Calculated properties

DFT (PBEsol) gives InAuBaAs2 [P3m1, no. 156] ([0001] axis strained uniaxially by -1.5%) an average strain perpendicular to the loading direction of 0.258 %. DFT (PBEsol) predicts that NbTaLi2O6 [R3, no. 146] ([0001] axis strained uniaxially by -2.25%) has an average strain perpendicular to the loading direction of 0.658 %. DFT (PBEsol) predicts that ZrO2 [P42/nmc] (+3.6% uniaxial strain along [110]) has an average strain perpendicular to the loading direction of -0.625 %. DFT (r2SCAN) gives TiZrBa2O6 [P4/mmm, no. 123] ([001] axis strained uniaxially by +1%) an average strain perpendicular to the loading direction of -0.230 %. DFT (PBEsol) gives GaScO3 [P6_3/mmc, no. 194] ([0001] axis strained uniaxially by +1%) an average strain perpendicular to the loading direction of -0.304 %. DFT (PBEsol) predicts that tetragonal GeO2 ([001] axis strained uniaxially by -1.2%) has an average strain perpendicular to the loading direction of 0.437 %. DFT (PBE) gives L10 TiGa [P4/mmm] (-1.2% uniaxial strain along [001]) an average strain perpendicular to the loading direction of 0.404 %. DFT (PBE) gives Bi2RuFeO6 [R3] (+1.5% uniaxial strain along [0001]) an average strain perpendicular to the loading direction of -0.346 %. DFT (PBEsol) gives AlGa2GdO6 [R3, no. 146] ([0001] axis strained uniaxially by -0.75%) an average strain perpendicular to the loading direction of 0.154 %. DFT (PBE) gives Zn2CdMgO4 [P3m1, no. 156] ([11-20] axis strained uniaxially by -1%) an average strain perpendicular to the loading direction of 0.335 %. DFT (PBE) predicts that Ti2SrBaO6 [P4/mmm, no. 123] ([001] axis strained uniaxially by +1.5%) has an average strain perpendicular to the loading direction of -0.365 %. DFT (r2SCAN) gives 211 MAX phase AlV2C ([0001] axis strained uniaxially by +3%) an average strain perpendicular to the loading direction of -0.653 %. DFT (PBEsol) gives anti-Ruddlesden–Popper Bi2Ca4O ([001] axis strained uniaxially by -3%) an average strain perpendicular to the loading direction of 0.673 %. DFT (PBE) predicts that TlFe3Te3 [P6_3/m, no. 176] ([0001] axis strained uniaxially by +2.4%) has an average strain perpendicular to the loading direction of -0.613 %. DFT (PBEsol) predicts that Cu2O [R-3m, no. 166] ([1-100] axis strained uniaxially by +2.4%) has an average strain perpendicular to the loading direction of -1.291 %. DFT (PBE) predicts that In6PAs4Sb [R3, no. 146] ([1-100] axis strained uniaxially by -1%) has an average strain perpendicular to the loading direction of 0.280 %. DFT (PBEsol) predicts that wurtzite CdS [P63mc] (+3% uniaxial strain along [11-20]) has an average strain perpendicular to the loading direction of -1.130 %. DFT (PBE) predicts that MgSiO3 [R32, no. 155] ([1-100] axis strained uniaxially by +2.4%) has an average strain perpendicular to the loading direction of -0.592 %. DFT (PBE) gives TaNb2VC4 [R3m, no. 160] ([0001] axis strained uniaxially by +1%) an average strain perpendicular to the loading direction of -0.251 %. DFT (PBE) predicts that Cu7AgO4 [R-3m, no. 166] ([1-100] axis strained uniaxially by -4.5%) has an average strain perpendicular to the loading direction of 2.190 %. PBE+D3(BJ) predicts that tetragonal LaOBiS2 ([110] axis strained uniaxially by -0.75%) has an average strain perpendicular to the loading direction of 0.195 %. PBE+D3(BJ) gives MoWV2S8 [P-6m2, no. 187] ([1-100] axis strained uniaxially by +2%) an average strain perpendicular to the loading direction of -0.349 %. DFT (r2SCAN) gives ZrAl4C4 [P-3m1, no. 164] ([1-100] axis strained uniaxially by +2%) an average strain perpendicular to the loading direction of -0.419 %. r²SCAN+rVV10 predicts that ReNCl4 [I4, no. 79] ([001] axis strained uniaxially by +2.4%) has an average strain perpendicular to the loading direction of -0.653 %.